Calculated properties

compound  space group  case  functional  remark  result
bare Si(001)-2×1  -  band of the rock of BH2 bonded to Si and Sn (one mode per cell) at the reacting site after the step BH3(g) → BH2* + H* (at the two atoms of one dimer (bare Si and bare Sn)), 2.4 nm² supercell  PBEsol  not checked against measurements; the product may have lower forms; rough, from few k-points  infrared intensity per cell, sum of the two in-plane polarizations 28 km/mol
interstitial H near the interface of SiO2 on Si0.5Ge0.5(001) strained to Si  -  amorphous SiO2 layer, 0.4 Å away from interface 2, bonded to 1 silicon atom(s) when the charge is +1 and 1 when it is -1  HSE06  one site in one model; includes a wider rearrangement of the stack; its rebonding leaves an atom further out short of a bond; its depth differs with its charge; this method missed its lab check  U_eff (q = 0) 0.12 eV
rutile germanium(IV) oxide  -  Cd_Ge center, lowest-energy configuration for each charge state  DD-r2SCAN  the supercell may bias an open shell's anisotropy; not checked against measurements  slope of the defect formation energy versus biaxial strain in the (001) plane (tensile positive) for charge state 0 -158 meV/%; formation energy change per unit tensile strain under [100] uniaxial stress, defect charge 0 -41 meV/%
the aqueous conversion of [Ta(C5H9NO2)(OH)5] (octahedral, singlet, ligand bound by 1 carboxyl O, protonated at amine N) to [Ta(C5H8NO2)(OH)4] (octahedral, singlet, ligand bound by 1 amine N and 1 carboxyl O)  -  balanced by liquid water; ligand, in any protonation state: L-prolinate  ωB97M-V/SMD//B3LYP-D4 with no outer waters  not checked against measurements  standard Gibbs energy change at 25 °C -18.1 kJ mol⁻¹
additional gallium atom in the amorphous Ni55W45 matrix  -  inserted into the largest voids, then relaxed, average over sites  RPBE on r2SCAN geometries  not checked against measurements; a learned potential made the glass  solution energy relative to bulk Ga -0.23 eV
zinc-blende ZnSe  F-43m  P on Zn's site, charge +1  PBEsol  from a small supercell, whose images affect the defect strongly  onsite force constant Φii of the phosphorus atom along any direction 6.3 eV/Å²
bixbyite-structured In2O3 (111) surface without adsorbates  -  etch step *OH + *OH → *O + H2O(g) (H2O forming from OH and a neighbouring OH; once the site has reacted with 2 HBr), 1.78 nm² supercell  RPBE//r2SCAN+rVV10  not checked against measurements; the initial surface may have a lower form  reaction energy to separated products 1.89 eV
saddle point for the gas-phase PtCl2(CO)2 + HBr → PtBrCl(CO)2 + HCl protonolysis reaction  -  singlet pathway  ωB97X-D3(BJ)  -  magnitude of the imaginary vibrational frequency 646 1/cm; Hirshfeld group charge Q of the atoms originating from the first reactant 0.16 e
gas-phase dissociative ionization e⁻ + GaMe2(hmds) → GaMe(hmds)⁺ + CH3 + 2 e⁻  -  hmds: bis(trimethylsilyl)amido  ωB97M-V//ωB97X-D3(BJ)  not checked against measurements  Eth (thermochemical, 0 K) 8.69 eV
hafnon (hafnium(IV) silicate)  -  nearest-neighbor F_O–P_Si pair, charge -1, spin 1/2, about C1 symmetry, nucleus: P with 3 O at 1.66 to 1.78 Å and 1 Si at 2.45 Å, part of the defect and with the most spin  DD-PBE0 on HSE06 geometries  this charge is never the stable one; the isotropic part lacks core polarization  isotropic ³¹P hyperfine coupling constant 1766 MHz; b(³¹P) (A∥ = a + 2b) 190 MHz
a Ge dangling bond (backed by three Si) near the interface of SiO2 on relaxed Si0.75Ge0.25(001)  -  0.5 Å into the Si0.75Ge0.25 from interface 2, total charge 0, reaction: Ge• + HF → Ge-F + H  r²SCAN  one path at one site in one model; the released atom ends up bonded, not free; not checked against measurements  initial-state energy relative to the isolated neutral dangling bond and gas-phase HF -0.17 eV; ETS relative to neutral DB + HF(g) 1.09 eV
a-In–Ga–Zn–O with cation ratio In:Ga:Zn = 1:1:2  -  In atom (with a share of the trapped electrons; neighbours O at 2.10, 2.20 and 2.21 Å; nearest metal In at 2.86 Å; 1.7 Å from the defect) at an O vacancy with one H 3.1 Å away (charge -1; as H on metal; the missing O was bonded to 1 In, 1 Ga and 2 Zn; the metals nearest to the vacant site are In at 1.7 Å, In at 2.1 Å, Zn at 2.2 Å, Ga at 2.7 Å and Zn at 3.2 Å)  HSE06 ΔSCF on r2SCAN geometries  not checked against measurements; a learned potential made the glass; metals trap two of the electrons, and in HSE06 such forms are almost never as stable as charge +1; includes a lasting rearrangement of the glass; without the cell's charged background, about 0.2 eV higher per unit of positive charge  In 3d binding energy relative to the average for indium in the defect-free film -0.18 eV
rutile tin(IV) oxide  P42/mnm  Mg_Sn center, total magnetic moment 3 μB for q = +1 and 2 μB for q = 0  r²SCAN  the same atoms are lower as another defect; the spin is unsure; a lower electronic state was found; one charge would lose its carrier to a band; such values missed their lab check  reorganization energy in charge state +1, from the optimized geometry of charge state 0 0.33 eV; S (q = +1, from the q = 0 geometry) 6.3; ħω_eff, charge state q = +1, along the +1/0 configuration coordinate 20 meV; ħω_eff, charge state q = 0, along the +1/0 configuration coordinate 16 meV
N vacancy near the interface of Si3N4 on the polar faces of Al0.25Ga0.75N  -  1.4 Å into the Al0.25Ga0.75N from interface 1, the metal face, (0001), of Al0.25Ga0.75N against Si3N4, at a site bonded to 4 Ga, Fermi level at the VBM of Al0.25Ga0.75N, against N2 molecules  HSE06  one site in one model; not checked against measurements  ΔHf (q = +3) -0.69 eV; ΔHf (q = +2) 0.05 eV; ΔHf (q = +1) 0.61 eV; ΔHf (q = 0) 3.87 eV; ΔHf (q = -1) 7.35 eV
perovskite BaZrO3 with 1 Zr replaced by Ga and 1 O by F in a supercell of 8 formula units  -  lowest in energy of the arrangements tried, cell shape and volume relaxed, space group P4  r2SCAN+rVV10  not checked against measurements  effective co-ordination number of zirconium 6; largest zirconium shift from the ideal position 0.14 angstrom; mean distance between gallium and its coordinating neighbours 2.023 angstrom; minimum Ga bond distance d_min 1.937 angstrom; effective co-ordination number of gallium 5.7; largest gallium shift from the ideal position 0.13 angstrom
hydroxylated monoclinic ZrO2 (-111) facet with 4.5 μ-OH groups per nm²  -  surface Zr atom (bonded to 6 O, and to Cl of the adsorbate; 1.6 Å below the adsorbate-free surface's top heavy atom; one of 2 alike) beside intact adsorbed Cl2, surface concentration Γ = 0.75 nm⁻²  PBEsol ΔSCF on r2SCAN+rVV10 geometries  its lab check passed, but had no case like this; its calibration, in a metal, may not carry over; at best metastable, as a reacted form is lower; a bond of the surface opens; less sure for a transition metal in a compound  Zr 3d5/2 binding energy (referenced to the vacuum level of the adsorbate-free surface, calibrated to one measured line) 185.58 eV
cubic Mg3CdTe4  P-43m  Re_Mg center, alloy with ordered site occupancies  HSE06  -  minimum Re–Te interatomic distance in charge state +2 2.58 angstrom; Δr(Re) from the lattice site, q = +2 0.01 angstrom; minimum Re–Te interatomic distance in charge state +1 2.68 angstrom; Δr(Re) from the lattice site, q = +1 0.01 angstrom; minimum Re–Te interatomic distance in charge state 0 2.76 angstrom; Δr(Re) from the lattice site, q = 0 0.00 angstrom
bare (110)-oriented tungsten surface  -  C atom (in C8H21N2Si; bonded to 3 H and C; one of 3 alike) of reacted SiH2(NEt2)2 (split into C8H21N2Si (on W) and H (on W)), surface concentration Γ = 0.67 nm⁻²  PBEsol ΔSCF on r2SCAN+rVV10 geometries  its lab check passed, but had no case like this; other products may be lower; the hole is probably overscreened in this small cell; a charge-transfer final state, so the main line may lie higher  C 1s core-level binding energy relative to EF (calibrated against one experimental peak) 285.55 eV
polar orthorhombic (Pca21) ZrO2 with Al on 6.25% of the cation sites and Cl on 3.12% of the anion sites  -  stress-free, one quasi-random Zr30Al2O62Cl2 cell, lowest unconstrained path found for polarization reversal in 32 formula units  HSE06 on r2SCAN+rVV10 geometries  -  theoretical band gap (at the transition state) 5.33 eV
amorphous oxide of In and Ga in the atomic ratio 1:5  -  In atom (bonded to 7 O; to 6 O without the defect; 2.68 Å from the defect) at interstitial H (charge -1; as a hydroxyl; nearest metals Ga at 2.6 Å, In at 2.7 Å, Ga at 2.8 Å, Ga at 3.1 Å and Ga at 3.2 Å)  r²SCAN  such values missed their lab check, which had only other elements; a learned potential made the glass; metals trap two of the electrons, and in HSE06 such forms are almost never as stable as charge +1; includes a lasting rearrangement of the glass; the sign means little, as η is near 1  quadrupole coupling constant C_Q of ¹¹⁵In 146 MHz; electric field gradient asymmetry parameter 0.90
the gas-phase ligand exchange MoHCp(CO)3 + SiH2Cl2 → MoCpCl(CO)3 + SiH3Cl  -  -  ωB97X-D3(BJ)  -  first reactant's reacting Mo–H bond length 1.70 angstrom; Mayer bond order of the reacting Mo-H bond in the first reactant 0.72; q_Hirshfeld(Mo) in the first reactant 0.30 e; internuclear distance of the reacting Si–Cl bond in the second reactant 2.04 angstrom; Si–Cl Mayer bond order in the second reactant (reacting bond) 1.18; net atomic charge of Si in the second reactant from Hirshfeld analysis 0.35 e
hexagonal lanthanum sesquioxide  P-3m1  nearest-neighbor Hf_La–Va_O pair, charge 0, spin 1/2, on the O site with 4 La at a mean 2.39 Å, about Cs symmetry, nucleus: La with 7 O at 2.36 to 2.70 Å, 3.76 Å from the atom with the most spin  r2SCAN on HSE06 geometries  hardly checked against measurements for such a metal; this charge is never the stable one; the orbital term is left out, and may be large; the isotropic part lacks core polarization  isotropic hyperfine constant a_iso of ¹³⁹La 12.3 MHz; axial component T of the ¹³⁹La A-tensor (A∥ = a_iso + 2T) 1.93 MHz
gaseous Ge(SH)  -  name: (sulfanyl)germanium  binary-encounter-Bethe (BEB) theory on G0W0 levels//ωB97X-D3(BJ)  this method missed its lab check  maximum total electron ionization cross section σ_max 8.77 Å²
Ga2O3 (amorphous)  -  Ga atom (with a share of the trapped electrons; neighbours O at 1.81, 1.92 and 1.95 Å; nearest metal Ga at 2.45 Å; 4.79 Å from the defect) at interstitial H (charge -1; as a hydroxyl; nearest metals Ga at 2.4 Å, Ga at 2.5 Å, Ga at 2.7 Å, Ga at 2.9 Å and Ga at 3.2 Å)  r²SCAN  not checked against measurements; a learned potential made the glass; metals trap two of the electrons; includes a lasting rearrangement of the glass; without the cell's charged background, about 0.2 eV higher per unit of positive charge; with the core hole its sign may differ  Ga 1s binding energy shift in the initial-state approximation, relative to the Ga mean in the pristine film -0.53 eV; Ga 1s binding energy shift in the initial-state approximation, relative to the same atom without the defect 0.06 eV